r2SCAN run on titanium orthosilicate (I41/a), on the lattice of ZrSiO4 finished: lowest Γ-point phonon frequency excluding acoustic modes (imaginary reported as negative) = 130.1 cm-1, direction-averaged optical dielectric constant = 5.950, polarization-averaged long-wavelength refractive index = 2.439, signed birefringence (n_ε − n_ω) = -0.087
HISS run on CsCl-type ruthenium monosilicide (Pm-3m), +2.25% shear strain between [110] and [001] finished: lowest Γ-point phonon frequency excluding acoustic modes (imaginary reported as negative) = 204.6 cm-1
r2SCAN run on PbSi5 (C2/m), +2.4% biaxial strain in the (001) plane, other dimensions held finished: lowest Γ-point phonon frequency excluding acoustic modes (imaginary reported as negative) = 43.42 cm-1
PBEsol run on BaSr2Ga (P4/mmm) finished: lowest Γ-point phonon frequency excluding acoustic modes (imaginary reported as negative) = 39.24 cm-1